{"formula": "Mg₃Zn₃S₂Te₃Se", "sg": "No. 8", "case": "uniaxial ε_[010] = +2%, ε⊥ = 0", "xc": "GGA-PBEsol", "low-frequency dielectric constant": 10}
{"formula": "Cs₂HgTe₂", "sg": "No. 139", "xc": "GGA-PBEsol", "low-frequency dielectric constant": 6}
{"formula": "YAlSi₂O₇", "sg": "No. 5", "xc": "GGA-PBEsol", "low-frequency dielectric constant": 11}
{"formula": "KNaCuAs", "sg": "Ama2", "xc": "GGA-PBEsol", "remark": "doubtful", "low-frequency dielectric constant": 15}
{"formula": "NaCu₃S₂", "sg": "No. 164", "xc": "GGA-PBEsol", "remark": "doubtful", "low-frequency dielectric constant": 14}
{"formula": "GaAl₂As₃", "sg": "No. 21", "xc": "GGA-PBEsol", "remark": "doubtful", "low-frequency dielectric constant": 13}
{"formula": "BeMg₃S₃Se", "sg": "No. 160", "xc": "GGA-PBEsol", "low-frequency dielectric constant": 8}
{"formula": "Cu₃Al₃SiSe₈", "sg": "No. 81", "xc": "GGA-PBEsol", "low-frequency dielectric constant": 10}
{"formula": "2H-ScCuO2", "sg": "P63/mmc", "xc": "r²SCAN", "low-frequency dielectric constant": 12}
{"formula": "Cs₃NaS", "sg": "No. 221", "xc": "GGA-PBEsol", "remark": "doubtful", "low-frequency dielectric constant": 19}
{"formula": "AlTaO₄ (aluminium tantalate)", "sg": "No. 12", "case": "in the GaTaO₄ lattice", "xc": "r²SCAN", "low-frequency dielectric constant": 12}
{"formula": "Fr₂LuAgBr₆", "sg": "No. 225", "case": "uniaxial [110] strain of +1.5%", "xc": "r²SCAN", "low-frequency dielectric constant": 9}
{"formula": "HgCdC₄N₄S₄", "sg": "No. 82", "case": "uniaxial [100] strain of -3%", "xc": "GGA-PBEsol", "low-frequency dielectric constant": 6}
{"formula": "Cd₂Zn₄SeS₅", "sg": "No. 1", "case": "uniaxial [001] strain of +2%", "xc": "GGA-PBEsol", "low-frequency dielectric constant": 10}
{"formula": "Al₆N₅P", "sg": "No. 157", "xc": "GGA-PBEsol", "low-frequency dielectric constant": 11}
{"formula": "SrCaNI", "sg": "No. 164", "case": "-0.5% biaxial strain parallel to (0001)", "xc": "r²SCAN", "low-frequency dielectric constant": 14}
{"formula": "NaBiZr₂O₆", "sg": "No. 146", "xc": "r2SCAN+D3(BJ)-ATM", "low-frequency dielectric constant": 33}
{"formula": "K3F2Br", "sg": "Immm", "case": "+1.5% uniaxial strain along [100]", "xc": "r²SCAN", "low-frequency dielectric constant": 5}
{"formula": "BeZnCd₂Se₄", "sg": "No. 111", "xc": "r²SCAN", "low-frequency dielectric constant": 10}
{"formula": "chalcopyrite cadmium silicon diphosphide", "case": "uniaxial [110] strain of +2.4%", "xc": "GGA-PBEsol", "remark": "doubtful", "low-frequency dielectric constant": 14}
{"formula": "CsLi₂Cl₂I", "sg": "No. 11", "xc": "GGA-PBEsol", "low-frequency dielectric constant": 7}
{"formula": "double perovskite NaLa₂TaO₆", "case": "-0.8% biaxial strain parallel to (010)", "xc": "r²SCAN", "low-frequency dielectric constant": 25}
{"formula": "MgZn4S4Te", "sg": "P1", "xc": "GGA-PBEsol", "low-frequency dielectric constant": 9}
{"formula": "Sb₃GaS₄Te₂", "sg": "No. 8", "xc": "r2SCAN+D3(BJ)", "remark": "doubtful", "low-frequency dielectric constant": 62}